| formula | space group | case | theory | remark | workfunction [eV] | measured |
|---|---|---|---|---|---|---|
| SrPtGe3 (100) surface | No. 107 | film thickness 9.0 Å | DFT-LDA | - | 4.25 | - |
| Mn3FeTe4 | P-3m1 | (10-10) surface, 10.6 Å film | optB88-vdW | - | 4.68 | - |
| TiNbO4 | - | thin (100)-oriented layer, thickness ≈ 10 Å, indexed as {110} in the underlying tetragonal cell | RPBE | - | 4.79 | - |
| Ag (001) surface | No. 225 | film thickness 4.0 Å | DFT (PBEsol) | - | 4.60 | work function = 4.64 eV (fcc, single crystal, (001) face) |
| Ru2NiSi6 (100) surface | No. 71 | film thickness 7.7 Å | r2SCAN meta-GGA | - | 4.95 | - |
| AuPdSn2 | - | thin (11-20)-oriented layer, approx. thickness 8 Å, Pb instead of the outermost Sn | DFT (PBEsol) | - | 4.19 | - |
| Pt3S2Se4 (010) surface | No. 12 | film thickness 22.2 Å | DFT (PBE) | - | 5.07 | - |
| Bi2Se (10-10) surface | No. 164 | film thickness 3.6 Å | r2SCAN+D3(BJ)-ATM | doubtful | 4.26 | - |
| Ag2GaSn (11-20) surface | No. 187 | film thickness 9.7 Å | DFT (PBE) | - | 4.15 | - |
| TaNbCN | Cm | (010) surface, 6.0 Å film | DFT (PBE) | - | 4.18 | - |
| W2Mo (001) surface | No. 69 | film thickness 6.7 Å | DFT (PBE) | - | 4.88 | - |
| TaSnSe4 | No. 10 | ultrathin sheet, thickness of 4 layers | r2SCAN+rVV10 | - | 5.44 | - |
| ZrTiBr2 | P3m1 | sheet, 2 layers | PBE+D3(BJ) | doubtful | 4.11 | - |
| CoSn2 (101) surface | No. 140 | film thickness 10.2 Å | DFT-LDA | - | 4.57 | - |
| C14 Laves phase CaLi2 (10-10) surface | No. 194 | film thickness 5.3 Å | vdW-DF-cx | - | 1.90 | - |
| Re2B (101) surface | No. 140 | film thickness 3.5 Å | DFT-LDA | - | 4.84 | - |